Computed values

1. NaYSiS4 in P21/m: r²SCAN shifted to the HSE06 gap onset of direct absorption at 1 per μm 3.91 eV, calculated onset above band gap 0.55 eV, onset of direct absorption at 10 per μm 4.47 eV, direct absorption at 589 nm 0.00 per μm, efficiency of an ideal solar cell 0.5 μm thick by direct absorption 0.2 %
2. Pb5(AsO4)3Cl in P63/m: r²SCAN shifted to the HSE06 gap onset of direct absorption at 1 per μm 4.66 eV, calculated onset above band gap 0.36 eV, onset of direct absorption at 10 per μm 4.98 eV, direct absorption at 589 nm 0.00 per μm, efficiency of an ideal solar cell 0.5 μm thick by direct absorption 0.0 %
3. RbIn₂CrF₆ in Pnnm: r²SCAN+U shifted to the HSE06 gap onset of direct absorption at 1 per μm 4.02 eV, calculated onset above band gap 0.23 eV, onset of direct absorption at 10 per μm 4.89 eV, direct absorption at 589 nm 0.00 per μm, efficiency of an ideal solar cell 0.5 μm thick by direct absorption 0.0 %
4. CsCaYCl6 in P312: r²SCAN+rVV10 shifted to the HSE06 gap onset of direct absorption at 1 per μm 6.96 eV, calculated onset above band gap 0.05 eV, onset of direct absorption at 10 per μm 7.05 eV, direct absorption at 589 nm 0.00 per μm, efficiency of an ideal solar cell 0.5 μm thick by direct absorption 0.0 %
5. Tl3PbCu2F9 in C2/m: r²SCAN shifted to the HSE06 gap onset of direct absorption at 1 per μm 3.80 eV, calculated onset above band gap 0.07 eV, onset of direct absorption at 10 per μm 4.74 eV, direct absorption at 589 nm 0.00 per μm, efficiency of an ideal solar cell 0.5 μm thick by direct absorption 0.2 %
6. CrP3O9 in P21/c: r²SCAN+U shifted to the HSE06 gap onset of direct absorption at 1 per μm 5.34 eV, calculated onset above band gap 0.00 eV, onset of direct absorption at 10 per μm 6.94 eV, direct absorption at 589 nm 0.00 per μm, efficiency of an ideal solar cell 0.5 μm thick by direct absorption 0.0 %
7. Na3Ca2PuO6 in C2/m: r²SCAN shifted to the HSE06 gap onset of direct absorption at 1 per μm 3.64 eV, calculated onset above band gap 0.49 eV, onset of direct absorption at 10 per μm 5.37 eV, direct absorption at 589 nm 0.00 per μm, efficiency of an ideal solar cell 0.5 μm thick by direct absorption 0.6 %
8. K₄Ge(P₂S₆)₂ in C2/c: r²SCAN+rVV10 shifted to the HSE06 gap onset of direct absorption at 1 per μm 3.30 eV, calculated onset above band gap 0.14 eV, onset of direct absorption at 10 per μm 3.90 eV, direct absorption at 589 nm 0.00 per μm, efficiency of an ideal solar cell 0.5 μm thick by direct absorption 2.2 %